Q: What does HSE06 give for CaLaS2 (R-3m, no. 166) (cell parameters taken from CaYS2)?
A: The calculated band gap is 0.00 eV.

Q: What does PBEsol give for AgInSiTe4 (I-4, no. 82)?
A: The ΘD (elastic) is 183.9 K.

Q: What does HSE06 give for LuH2S2Cl (P2_1/m, no. 11)?
A: The cell volume per atom is 18.8 Å³ per atom.

Task: estimate the r²SCAN result for AgTlGeF6 (P312, no. 149) (-4.5% (0001) biaxial strain, out-of-plane dimension fixed).
Answer: average nearest-neighbor distance ⟨dNN⟩ 1.956 Å, shortest Ge–X distance (X in the first shell) 1.797 Å and maximum distance from Ge to its first-shell neighbors 1.797 Å

Q: What does LAK give for AlGeO3 (P-31m)?
A: The hole eff. mass (directional harmonic avg.) is 0.723 m0.

Task: estimate the r²SCAN result for CuAu-ordered GaAlAs2 (P-4m2, no. 115).
Answer: cell volume per atom 22.9 Å³ per atom

Task: estimate the PBEsol result for Cs2Sb2STe3 (P1, no. 1).
Answer: cell volume per atom 41.7 Å³ per atom

Q: What does PBEsol give for Rb2AsOF5 (I4mm, no. 107) ((110) biaxial strain, ε = +1%)?
A: The lowest optical phonon frequency at Γ (imaginary shown as negative) is 38.25 cm-1, the average high-frequency dielectric constant is 2.116 and the n_avg (long-wavelength limit, mean over directions) is 1.455.

Q: What does HSE06 give for Pb2FeO2F2 (I4/mmm, no. 139) (remark: without LO-TO splitting)?
A: The maximum zone-center phonon frequency (no LO-TO splitting) is 449 cm-1.

Task: estimate the PET-OMat-S (machine-learned potential) result for Ti2AuAg3 (P4mm) (remark: without LO-TO splitting).
Answer: maximum zone-center phonon frequency (no LO-TO splitting) 228 cm-1

Q: What does optPBE-vdW give for CrMn2Ni (Fm-3m, no. 225) (remark: doubtful)?
A: The formation enthalpy is 0.02 eV atom⁻¹.

Q: What does PET-MAD-S 1.6 (machine-learned potential) give for Sc2CuSn (F-43m, no. 216) (remark: without LO-TO splitting)?
A: The maximum zone-center phonon frequency (no LO-TO splitting) is 211 cm-1.

Q: What does PBEsol+DMFT give for MoPt4 (I4/m, no. 87)?
A: The largest paramagnetic-state d-shell local moment at long times is 0.129 Bohr magnetons, the largest instantaneous d-shell magnetic moment is 1.801 Bohr magnetons and the QP mass enhancement is 1.038.

Task: estimate the PBEsol result for CaTlAlS4 (Cmcm, no. 63) (remark: without LO-TO splitting).
Answer: maximum zone-center phonon frequency (no LO-TO splitting) 467 cm-1

Q: What does r²SCAN give for Y2Pt3PdGa2 (P3m1)?
A: The cell volume per atom is 18.7 Å³ per atom.

Task: estimate the revTPSS result for ScZrZn2 (Fm-3m, no. 225).
Answer: cell volume per atom 17.6 Å³ per atom